We ran RPBE on r²SCAN+rVV10 geometries on a slab of Pca2_1 Hf0.5Zr0.5O2(111) in contact on both sides with the (111) surface of short-circuited platinum electrodes (6 cation planes thick, ordered alloy, fcc Pt strained to fit the film, abrupt single-domain model, polarization counted from cubic fluorite, with 1/2 O removed for each outermost cation at its top interface, polarized away from the top interface) (remark: not checked against measurements; an electrode reconstructed in the reference capacitor; includes any change in the interface's reconstruction) and found that its energy change from the stoichiometric interface (relative to O2 at 0 K, uncorrected) is 2.21 eV per O removed.
We ran r²SCAN+rVV10 on a zero-bias MIM junction of FE HfO2(001) (Pca2_1) with Mo(110) on both sides (8 cation planes thick, bcc Mo strained to fit the film, abrupt single-domain model, polarization counted from cubic fluorite, with 1/2 O removed for each outermost cation at its top interface, polarized toward the top interface) (remark: not checked against measurements; includes any change in the interface's reconstruction) and found that its energy change from the stoichiometric interface (relative to O2 at 0 K, uncorrected) is 5.02 eV per O removed.
When a shorted capacitor of polar (Pca21) Hf0.5Zr0.5O2 (001) between O-ended RuO2(100) electrodes (8 cation planes thick, ordered alloy, rutile RuO2 strained to fit the film, abrupt single-domain model, polarization counted from cubic fluorite, with 1 O removed for each outermost cation at its top interface, polarized away from the top interface) is calculated with spin-polarized r²SCAN+rVV10 on geometries relaxed without spin (remark: not checked against measurements; an electrode reconstructed; an energy is sensitive to spin; the reference film became distorted at an interface; includes any change in the interface's reconstruction), the energy change from the stoichiometric interface (relative to O2 at 0 K, uncorrected) is 2.89 eV per O removed.
We ran RPBE on r²SCAN+rVV10 geometries on a zero-bias MIM junction of FE ZrO2(001) (Pca2_1) with W(110) on both sides (8 cation planes thick, bcc W strained to fit the film, abrupt single-domain model, polarization counted from cubic fluorite, with 1/2 O removed for each outermost cation at its top interface, polarized away from the top interface) (remark: not checked against measurements; includes any change in the interface's reconstruction) and found that its energy change from the stoichiometric interface (relative to O2 at 0 K, uncorrected) is 3.51 eV per O removed.